First-principles data

At the r2SCAN level, an Ag dopant on a Cu site in cubic LaYPdCu (F4̄3m) (substituted fraction x = 1/8) shows a density of states N(E) averaged over approximately EF ± 0.4 eV of 0.699 states/eV per atom.

According to HSE06, the (0001) surface of rhombohedral Sn₂Se₃ (R3̄c) (thickness t = 9.7 Å) (remark: doubtful: this k-mesh is coarse for a metal) has an electron work function of 4.75 eV.

According to rev-vdW-DF2, a neutral Nb-site vacancy (16-fold site) in hexagonal NbCo (P6₃/mmc) (periodic cell with 36 atoms) has a density of states N(E) averaged over approximately EF ± 0.4 eV of 1.214 states/eV per atom.

According to PET-OMat-S (machine-learned potential), monoclinic ordered Cs₁.₅Rb₀.₅CdPb (Pm) has an isotropic shear modulus μ (Hill approximation) of 4.76 GPa, a VRH Young's modulus of 12.06 GPa, a highest zone-center phonon frequency of the computed cell of 145.3 1/cm, an enthalpy of mixing ΔH_mix from the Cmcm end members Cs₂CdPb and Rb₂CdPb of 2.004 meV atom⁻¹, a Hill-averaged Poisson ratio of 0.267 and a polycrystalline P-wave velocity of 1.779 km/s.

At the HSE06 level, Zr2TiAl3 (P63/mmc) (remark: doubtful: it includes the strain energy of another functional's geometry) shows a ΔHf of -0.48 eV per atom.

According to HSE06, a Mn dopant on a Ti site in tausonite (SrTiO₃) (substituted fraction x = 1/8) (remark: doubtful: it includes the strain energy of another functional's geometry) has a ΔE_sub of 5.05 eV.

According to optB88-vdW, tetragonal Ba₁₂AlZn₂ (I4/m) (remark: doubtful: it includes the strain energy of another functional's geometry) has an enthalpy of mixing ΔH_mix from the I4/m end members Ba₄Al and Ba₄Zn of -11.80 meV atom⁻¹.

At the r2SCAN level, Pd substituting for Pt in BaPt2Al2 (I4/mmm) (10% Pd) shows an a of 4.234 angstrom, a unit cell dimension c of 12.12 angstrom, an average distance from the dopant site to its 4 nearest neighbors of 2.540 angstrom and a ΔV_atom/V_atom of 0.302 %.

According to PBEsol, the (1 0 0) surface of tetragonal Co₂Ni (I4/mmm) (thickness t = 6.1 Å) has a density of states N(E) averaged over approximately EF ± 0.2 eV of 1.094 states/eV per atom, a spin polarisation near the Fermi level of -70.09 % and a maximum spin magnetic moment on a single atom of 1.855 μB.

At the HLE16 level, the (1 0 0) surface of monoclinic MgCdZn₄O₆ (C2/m) (thickness t = 19.5 Å) shows an ionization potential (IP) of 6.71 eV.

At the MACE-MPA-0 (machine-learned potential) level, the (1 1 0) surface of cubic TiTaW₂ (F4̄3m) (thickness t = 9.0 Å) shows a γ_surf of 2.47 J/m^2.

At the MACE-MPA-0 (machine-learned potential) level, SrCaCo4Ga2B2 (C2) shows a Debye characteristic temperature from elastic data of 351.3 K.

According to PBEsol, cubic PtBiAs (P2₁3) has an atomic volume of 21.4 Å^3/atom.

At the HISS level, the (0001) surface of VRu3 (P63/mmc) (6.3 Å film) shows an electron work function of 4.45 eV.

At the r2SCAN+rVV10 level, a Mn dopant on a Cu site (site 1 of 2) in famatinite Cu₃SbS₄ (I4̄2m) (substituted fraction x = 1/12) shows a density of states N(E) averaged over approximately EF ± 0.4 eV of 0.267 states/eV per atom, a spin polarisation near the Fermi level of -4.26 %, a net magnetic moment of the simulation cell (spin only) of 4.534 μB and a maximum spin magnetic moment on a single atom of 4.179 μB.

At the r2SCAN level, the (010) surface of Sc6SbSe5 (C2/m) (11.6 Å film) shows an electron work function of 3.04 eV.